Calculated properties

- La2Ni2Zn [Immm]: DFT-r2SCAN density 7.52 g cm⁻³, energy relative to competing phases 3 meV atom⁻¹, cohesive energy 4.05 eV atom⁻¹, Fermi-level density of states 0.77 per eV per atom
- Nd$_{3}$Te$_{4}$ [No. 220]: DFT-r2SCAN E$_{f}$ -1.68 eV atom⁻¹
- BiGeSbO$_{6}$ [No. 149]: DFT-r2SCAN net magnetization 0.00 μB per atom
- NbAs$_{3}$O$_{8}$ [No. 7]: DFT-r2SCAN E$_{f}$ -1.67 eV atom⁻¹